[DFT (PBEsol)] LiCu4BiO4 in C2, No. 5, -1.5% biaxial strain in the (001) plane: directional harmonic mean hole mass ⟨1/m_h*⟩⁻¹ = 1.595 m_e, ΔE vs. the undeformed cell = 1.459 meV/atom, average in-plane normal stress (+ tensile, − compressive) = -0.996 GPa
[DFT (PBEsol)] SrPbTi2O6 in I-42m, No. 121 (remark: doubtful): directional harmonic mean hole mass ⟨1/m_h*⟩⁻¹ = 1.036 m_e
[DFT (PBEsol)] In2Al2S5O in C2, +1% uniaxial strain along [100]: directional harmonic mean hole mass ⟨1/m_h*⟩⁻¹ = 1.074 m_e, ΔE vs. the undeformed cell = 0.528 meV/atom, applied uniaxial stress (σ > 0 for tension) = 0.939 GPa
[DFT (PBEsol)] Zr3N4 (zirconium(IV) nitride) in I-43d, No. 220 (remark: doubtful): directional harmonic mean hole mass ⟨1/m_h*⟩⁻¹ = 1.223 m_e
[DFT (PBEsol)] Cs2LiSbI6 in Fm-3m, No. 225, -0.75% biaxial strain in the (001) plane (remark: doubtful): directional harmonic mean hole mass ⟨1/m_h*⟩⁻¹ = 0.835 m_e
[DFT (PBEsol)] GaAlN2 in Pmc21, No. 26, -3% uniaxial strain along [010]: directional harmonic mean hole mass ⟨1/m_h*⟩⁻¹ = 0.642 m_e, ΔE vs. the undeformed cell = 9.178 meV/atom, applied uniaxial stress (σ > 0 for tension) = -8.829 GPa
[vdW-DF-cx] Be3HgS2Te2 in R3m, No. 160: directional harmonic mean hole mass ⟨1/m_h*⟩⁻¹ = 0.327 m_e
[DFT (LDA)] InBN2 in Amm2 (remark: doubtful): directional harmonic mean hole mass ⟨1/m_h*⟩⁻¹ = 0.351 m_e